Simulation summary

With DFT-PBEsol, we obtain for KAl6 in Pm-3m, No. 221 a lowest Γ-point phonon frequency excluding acoustic modes (imaginary reported as negative) of -28.87 cm-1.
Calculations on Li9NTe3 in Pm-3m, No. 221 with BEEF-vdW yield a G_H of 27.24 GPa, an isotropic Young's modulus in the Voigt–Reuss–Hill (VRH) scheme of 65.32 GPa, a C11 of 69.12 GPa, a C12 of 19.73 GPa and a C44 of 29.08 GPa.
Calculations on Mo4AlGeC2 in P-6m2, No. 187 (+1.2% biaxial strain in the (10-10) plane) with DFT-PBEsol yield an average DOS within approximately ±0.2 eV of the Fermi level of 0.572 states/eV per atom, an energy relative to the unstrained structure of 4.588 meV/atom and an average in-plane stress (tensile positive) of 4.543 GPa.
With DFT (LDA), we obtain for HfIrNiSi2 in Cccm, No. 66 (on the lattice of HfCoNiSi2) a theoretical E_gap of 0.00 eV.
With DFT (LDA), we obtain for Mn2SnSe4 in I-42m, No. 121 an electron effective mass of 0.68 m_0.
Calculations on VFeAs2 in Pmc21, No. 26 (spins parallel) with WC yield a magnetic moment per atom of 0.28 Bohr magnetons per atom.
Calculations on minium (red lead) (-2.4% uniaxial strain along [110]) with PET-OMat-S (machine-learned potential) yield an energy relative to the unstrained structure of 2.058 meV/atom and a uniaxial stress (tension positive) of -1.387 GPa.
Calculations on α-nitrogen (N) (at 2 GPa) with mTASK (remark: doubtful: the differences between the cells may be largely numerical noise or rounding) yield an electron effective mass of 1.70 m_0.